Formula, Space group, Method, Result, observed
zirconium tungsten nitride Zr3W2N3, "P4/nmm, no. 129", DFT (r2SCAN), density 10.83 g/cm³; cohesive energy 7.36 eV/atom; states at Fermi level 0.247 per eV per atom, -
tantalum palladium germanide TaPd2Ge3, "I4/mmm, no. 139", DFT (r2SCAN), density 10.70 g/cm³; energy above competing phases 245 meV/atom; cohesive energy 4.78 eV/atom; states at Fermi level 0.50 per eV per atom, -
diboron trioxide-II, -, DFT (r2SCAN), density 3.10 g/cm³; energy above competing phases 11 meV/atom; cohesive energy 6.71 eV/atom, "density 3.11 g/cm³ (B2O3-II); B2O3 (phase not stated): cohesive energy 754.43 kcal/mol (single crystal, atomization enthalpy at 298.15 K)"
scandium niobium fluoride ScNbF7, "Fmmm, no. 69", r2SCAN+rVV10, density 3.77 g/cm³; energy above competing phases 0 meV/atom; cohesive energy 5.63 eV/atom, -
chromous sulfide, "P6_3/mmc, no. 194", DFT (r2SCAN), density 4.37 g/cm³; energy above competing phases 27 meV/atom; cohesive energy 4.09 eV/atom; states at Fermi level 0.40 per eV per atom, density 4.85 g/cm³ (hexagonal); CrS (phase not stated): cohesive energy 824 kJ/mol (heats of formation)
Mg2Ti3 intermetallic, "P-3m1, no. 164", DFT (r2SCAN), density 3.33 g/cm³; energy above competing phases 88 meV/atom; cohesive energy 3.41 eV/atom; states at Fermi level 0.76 per eV per atom, -
Ag1 Ga1 O5 Si1, "P2, no. 3", DFT (r2SCAN), density 3.64 g/cm³; energy above competing phases 82 meV/atom; cohesive energy 4.84 eV/atom, -
CuSn, Cmcm, DFT (r2SCAN), density 8.31 g/cm³; cohesive energy 3.48 eV/atom; states at Fermi level 0.31 per eV per atom, -